clean anatase TiO2(101), surface Ti atom (bonded to 5 O, and to Br of the adsorbate; 0.8 Å below the adsorbate-free surface's top heavy atom) beside intact adsorbed HBr, at a coverage of 0.86/nm²
functional: PBEsol ΔSCF on r2SCAN+rVV10 geometries
remark: its lab check passed, but had no case like this; its calibration, in a metal, may not carry over; at best metastable, as a reacted form is lower; less sure for a transition metal in a compound
core-level Ti 2p3/2 binding energy (from the vacuum level of the adsorbate-free surface, calibrated to one measured line): 462.91 eV

FeF3(01-12) at its fivefold site, reaction Fe(hfac)2* + F* + Hhfac(g) → Fe(hfac)3* + HF(g) at a top Fe atom (originally bonded to 5 F), 1.33 nm² cell
functional: r2SCAN+rVV10
remark: not checked against measurements; a state may be metastable; crowded by its periodic images
reaction energy of the ligand's uptake: 0.09 eV

HfO2(-111) (monoclinic, hydroxylated, terminal OH 2.3/nm², bridging OH 2.3/nm²), band of the bend of OH bonded to two Hf (the 2nd highest in wavenumber of 4 such; one mode per cell) at the reacting site after the step O-HfCl3* + H2O → O-HfCl2(OH)* + HCl (earlier: HfCl4 binds at O-H and loses Cl as HCl), computational cell 1.3 nm² in area
functional: r2SCAN+rVV10
remark: not checked against measurements; the product may have lower forms
infrared intensity (per cell, field normal to the surface): 75 km/mol

free pair of neutral osmium and iridium atoms, lowest electronic state found, relative to the separated-atom limit
functional: scalar-relativistic PBE0
remark: not checked against measurements
interaction energy (1 Å apart): 299.2 eV

amorphous ternary oxide containing indium and gallium in a mole ratio of 1 to 2, O atom (neighbours Ga at 1.88 Å (which has 5 O), Ga at 1.92 Å (5 O), In at 2.06 Å (5 O)), undefected host, quenched structure no. 8, broadening width 1 eV, energies corrected to reproduce the experimental peak in ZnO
functional: r2SCAN with half a core hole
remark: not checked against measurements; a learned potential made the glass
peak cross-section of the O K-edge absorption (1st of 4 peaks): 1.04 Mb
peak cross-section of the O K-edge absorption (2nd of 4 peaks): 1.06 Mb
peak cross-section of the O K-edge absorption (3rd of 4 peaks): 0.98 Mb
peak cross-section of the O K-edge absorption (4th of 4 peaks): 0.51 Mb

oxygen vacancy in amorphous SnO2, avg. over sites
functional: DD-PBE0 + transition-state theory with r2SCAN prefactors
remark: a learned potential made the glass; not checked against measurements; leaves out hops that are too fast for the theory, which lowers the mean
log10 of the lowest-barrier hop's rate per second (charge +2, the vacancy moves, at 100 °C): 2.0
log10 of the lowest-barrier hop's rate per second (charge +2, the vacancy moves, at 250 °C): 5.1
log10 of the lowest-barrier hop's rate per second (charge +2, the vacancy moves, at 400 °C): 6.9

m-ZrO2, lanthanum atom occupying a zirconium lattice site next to an oxygen vacancy, charge +2, spin 1/2, on the O site with 3 Zr at a mean 2.09 Å, about C1 symmetry, nucleus: O with 2 Zr at 1.98 to 2.19 Å and 1 La at 2.40 Å, 2.43 Å from the atom with the most spin
functional: HSE06
net p spin on the atom (in its PAW sphere): 0.167 electrons

bare Pt(111) surface, ordered monolayer of the carboxylic acid C12H22O2 (R-COOH → RCOO* + ½ H2, R = undec-10-enyl), 2-molecule cell, 4.28 molecules/nm²
functional: rev-vdW-DF2
number of gauche bonds in the tails: 0 per cell
mean number of bonds to the surface: 2 per molecule
mean bond length from the molecule's O to the surface's Pt: 2.12 Å

ScAl (Pm-3m), Re in solid solution, element-rich limits at μi = μi(pure element) or where a vacancy formation energy reaches zero, other compounds neglected
functional: RPBE on r2SCAN geometries
remark: the same calculation in r2SCAN missed its lab check
equilibrium activation energy of diffusion by Al vacancies, from its most stable site (Sc-rich): 3.12 eV
equilibrium activation energy of diffusion by Al vacancies, from its most stable site (Al-rich): 3.98 eV

WCl5-adsorbed hydroxylated bixbyite Y2O3 (111) surface, 3.1 bridging OH groups/nm², undissociated, 0.52 molecules/nm²
functional: r2SCAN+rVV10
remark: at best metastable, as a reacted form is lower in r2SCAN+rVV10; a bond of the surface opens
shortest bond from adsorbate Cl to surface Y: 2.82 Å
shortest bond from adsorbate W to surface O: 1.81 Å
shortest hydrogen bond (O-H···Cl, from the surface's H to the acceptor): 2.35 Å
largest change in W-Cl bond length on adsorption: 0.241 Å

H-doped rutile GeO2 (P42/mnm) with 3.12% of the O sites substituted (2.2×10²¹ cm⁻³), periodic charge-neutral doping, pristine r2SCAN lattice constants, SOC not included
functional: HSE06 on r2SCAN geometries
remark: not checked against measurements; one dopant per cell can't show mixed charge states; dopant states pin the Fermi level, so the carrier count is an estimate
number of free electrons per dopant: 0.39

interstitial Cl near the interface of amorphous HfO2 on amorphous InGaZn4O7, 3.2 Å into the amorphous InGaZn4O7 from interface 2, bonded to 3 Hf + 1 In + 1 Zn at charge +3, bonded to 2 Zn at charge -1
functional: HISS
remark: one site in one model; shallow levels aren't counted; includes a wider rearrangement of the stack; its depth differs with its charge
stable charge with the Fermi level at the VBM of amorphous InGaZn4O7: 3 e
stable charge with the Fermi level at the CBM of amorphous InGaZn4O7: -1 e

a single O adatom on Rh(111)
functional: PBEsol
distance to the nearest Rh atom (at the easiest hop's saddle): 1.91 Å
height above the clean surface's outermost atom (at the easiest hop's saddle): 1.42 Å
Bader charge (at the easiest hop's saddle): -0.71 e
magnitude of its Hirshfeld spin moment (at the easiest hop's saddle): 0.00 μB

m-ZrO2 (-111) slab in vacuum (P21/c, 6 cation layers), bare, doped with 1 La for Zr and 1 F for O per 44 Å² cell, dopants in the middle layers
functional: r2SCAN+rVV10
remark: not checked against measurements
mean effective coordination number of La: 6.8
mean bond length of La: 2.355 Å
mean Bader charge of La: 2.16 e
mean number of cations bound to F: 3
mean bond length of F: 2.250 Å
mean Bader charge of F: -0.80 e

wurtzite Al0.86B0.14N(0001) capacitor with shorted MoSi2(110) electrodes, 8 cation planes thick, ordered alloy with zigzag chains of the rarer cation, tetragonal MoSi2 strained to fit the film, abrupt single-domain model
functional: TASK on r2SCAN+rVV10 geometries
remark: the same calculation in HSE06 missed its lab check; an electrode reconstructed
electron barrier (interface that the polarization points away from): 3.67 eV
electron barrier (interface that the polarization points toward): 3.25 eV
hole barrier (interface that the polarization points away from): 2.43 eV
hole barrier (interface that the polarization points toward): 2.86 eV

the aqueous equilibrium [Co(C2H3N3)(H2O)5]³⁺ + C2H3N3 ⇌ [Co(C2H3N3)2(H2O)4]³⁺ + H2O, ligand, in any protonation state: 1,2,4-triazole
functional: PBE0-D3(BJ)/SMD//B3LYP-D4 with 12 explicit outer waters
remark: the same calculation in ωB97M-V/SMD missed its lab check; the method's mean absolute error on like measurements is 3.3 log units
log10 of the binding constant at 25 °C: 6.6